Simulation summary

Calculations on a pair made of a Ga-on-As antisite defect and a substitutional Te impurity at the As site in gallium arsenide (charge 0, spin 1/2, about Cs symmetry, nucleus: As with 4 Ga at 2.45 to 2.46 Å, 4.1 Å from the atom with the most spin, mean of 2 alike) with HSE06 yield an eQV_zz/h at the ⁷⁵As nucleus of 10.8 MHz, an asymmetry of the EFG tensor of 0.52, a spin-up minus spin-down electron count in the atom's Voronoi cell of 0.038 electrons, a s-orbital spin population in the atom's PAW sphere of 0.002 electrons, a local p-channel spin population (PAW-sphere projection) of 0.018 electrons and a d-projected spin magnetization within the atom's PAW sphere of 0.001 electrons.